Computed values

With r2SCAN, we obtain for O vacancy with added H near the amorphous Hf0.5Zr0.5O2/amorphous SiO2 interface (0.3 Å from interface 1 on the amorphous Hf0.5Zr0.5O2 side) (remark: one site in one model; a metastable level in HSE06; the same calculation in HSE06 missed its lab check) a (+1/0) charge transition level above the VBM of amorphous Hf0.5Zr0.5O2 of 3.79 eV.